Computed values

[CHGNet 0.3.0+D3(BJ) (machine-learned potential)] cubic zinc telluride, under uniaxial strain of -1.2% in the [110] direction: energy relative to the unstrained cell = 0.156 meV/atom, uniaxial stress, positive in tension = -0.150 GPa
[CHGNet 0.3.0+D3(BJ) (machine-learned potential)] TaNO (space group C2/m), -1.6% biaxial strain in the (001) plane: energy relative to the unstrained cell = 7.635 meV/atom, mean in-plane stress, positive in tension = -5.815 GPa
[DFT-PBEsol] Rb3Al2GaBi3H3 (space group R3), +3% uniaxial strain along [1-100], other dimensions held: energy relative to the unstrained cell = 4.470 meV/atom, uniaxial stress, positive in tension = 1.686 GPa
[DFT (LDA)] AgCNS (space group #160), +1.5% [1-100] uniaxial strain, lateral dimensions fixed: energy relative to the unstrained cell = 0.281 meV/atom, uniaxial stress, positive in tension = 0.547 GPa
[AM05] Cs3KLi2P2 (space group #6), applied [001]–[010] shear of +1.12%: energy relative to the unstrained cell = 0.091 meV/atom, shear stress = 0.073 GPa
[DFT-r2SCAN] 4H-SiC (space group P63mc), -0.5% biaxial strain in the (11-20) plane: energy relative to the unstrained cell = 0.971 meV/atom, mean in-plane stress, positive in tension = -2.933 GPa
[vdW-DF-C09] MgMoN2 (space group #194), +2% [0001] uniaxial strain, lateral dimensions fixed: energy relative to the unstrained cell = 6.237 meV/atom, uniaxial stress, positive in tension = 10.21 GPa
[DFT-r2SCAN] quicklime (space group #194), (0001) in-plane biaxial strain of -0.75%: energy relative to the unstrained cell = 1.359 meV/atom, mean in-plane stress, positive in tension = -2.144 GPa
[DFT-r2SCAN] CSY2 (space group #160), (11-20) in-plane biaxial strain of -2.25%: energy relative to the unstrained cell = 15.07 meV/atom, mean in-plane stress, positive in tension = -5.668 GPa
[PET-OMAD-S (machine-learned potential)] Cu3Sn (space group #194), applied [1-100]–[11-20] shear of +2.25%: energy relative to the unstrained cell = 0.322 meV/atom, shear stress = 0.647 GPa
[MACE-MPA-0 (machine-learned potential)] CaCl4K2 (space group #12), (010) in-plane biaxial strain of +2%, no out-of-plane cell relaxation: energy relative to the unstrained cell = 2.662 meV/atom, mean in-plane stress, positive in tension = 0.616 GPa
[DFT-r2SCAN] Al4N3P (space group #215), (001) in-plane biaxial strain of +2.25%: energy relative to the unstrained cell = 9.016 meV/atom, mean in-plane stress, positive in tension = 5.052 GPa
[r2SCAN+rVV10] S2Se4Zr3 (space group #164), (0001) in-plane biaxial strain of -2%: energy relative to the unstrained cell = 9.592 meV/atom, mean in-plane stress, positive in tension = -3.218 GPa
[MACE-MPA-0 (machine-learned potential)] CoGa2Nb (space group #123), -3% [100] uniaxial strain, lateral dimensions fixed: energy relative to the unstrained cell = 9.497 meV/atom, uniaxial stress, positive in tension = -7.596 GPa
[PET-MAD-S 1.6+D3(BJ) (machine-learned potential)] 1T-tin(IV) sulfide, applied [1-100]–[0001] shear of +1.5%: energy relative to the unstrained cell = 0.203 meV/atom, shear stress = 0.169 GPa
[DFT-r2SCAN] Pb3CdSe4 (space group C2/m), -1.5% biaxial strain in the (010) plane: energy relative to the unstrained cell = 3.507 meV/atom, mean in-plane stress, positive in tension = -1.377 GPa
[MS1] Al5As4Sb (space group #119), under uniaxial strain of +0.5% in the [001] direction: energy relative to the unstrained cell = 0.144 meV/atom, uniaxial stress, positive in tension = 0.391 GPa
[DFT-r2SCAN] scheelite-type calcium molybdate (space group #88), (001) in-plane biaxial strain of +2%, no out-of-plane cell relaxation: energy relative to the unstrained cell = 6.427 meV/atom, mean in-plane stress, positive in tension = 3.720 GPa
[DFT-PBEsol] AlGaN2 (space group #160), (0001) in-plane biaxial strain of +2%, no out-of-plane cell relaxation: energy relative to the unstrained cell = 12.81 meV/atom, mean in-plane stress, positive in tension = 9.181 GPa
[DFT (LDA)] AlAs4Ga5P2 (space group #146), under uniaxial strain of +1.2% in the [1-100] direction: energy relative to the unstrained cell = 1.174 meV/atom, uniaxial stress, positive in tension = 1.449 GPa
[DFT-PBEsol] zinc-blende CdSe (space group F-43m), +3% uniaxial strain along [110]: energy relative to the unstrained cell = 3.360 meV/atom, uniaxial stress, positive in tension = 1.281 GPa
[mBEEF] Sr2SnO4 (space group Cmce), -2% biaxial strain in the (100) plane: energy relative to the unstrained cell = 9.774 meV/atom, mean in-plane stress, positive in tension = -5.242 GPa
[DFT-PBEsol] Al3AsPSb (space group #8), applied [010]–[001] shear of +2.25%: energy relative to the unstrained cell = 1.495 meV/atom, shear stress = 0.888 GPa
[vdW-DF3-opt2] hexagonal-diamond germanium, under uniaxial strain of +1% in the [1-100] direction: energy relative to the unstrained cell = 0.684 meV/atom, uniaxial stress, positive in tension = 1.054 GPa
[PET-OMat-S (machine-learned potential)] Si2Sn (space group #119), (001) in-plane biaxial strain of +1%: energy relative to the unstrained cell = 1.682 meV/atom, mean in-plane stress, positive in tension = 1.062 GPa
[MS1] Ag3AlGa2O6 (space group C2/m), +2% uniaxial strain along [001], other dimensions held: energy relative to the unstrained cell = 5.409 meV/atom, uniaxial stress, positive in tension = 7.369 GPa
[r2SCAN+D3(BJ)] GeMgO8P2 (space group #12), +2% [001] uniaxial strain, lateral dimensions fixed: energy relative to the unstrained cell = 1.732 meV/atom, uniaxial stress, positive in tension = 2.628 GPa
[r2SCAN+D4] KCuCl2 (space group I-42d), +1.5% biaxial strain in the (001) plane, other dimensions held: energy relative to the unstrained cell = 2.740 meV/atom, mean in-plane stress, positive in tension = 1.186 GPa
[r2SCAN+D3(BJ)] monoclinic arsenic tritelluride, (001) in-plane biaxial strain of -1%: energy relative to the unstrained cell = 1.142 meV/atom, mean in-plane stress, positive in tension = -0.646 GPa
[DFT-r2SCAN] CsF6HgY (space group #149), +2% [0001] uniaxial strain, lateral dimensions fixed: energy relative to the unstrained cell = 0.533 meV/atom, uniaxial stress, positive in tension = 0.375 GPa
[PET-MAD-S 1.6 (machine-learned potential)] AgCuZnSiSe4 (space group I-4), +1% biaxial strain in the (100) plane: energy relative to the unstrained cell = 0.841 meV/atom, mean in-plane stress, positive in tension = 0.619 GPa
[SevenNet-l3i5 (machine-learned potential)] CaF6Mn (space group #148), under uniaxial strain of -1.5% in the [0001] direction: energy relative to the unstrained cell = 0.299 meV/atom, uniaxial stress, positive in tension = -0.380 GPa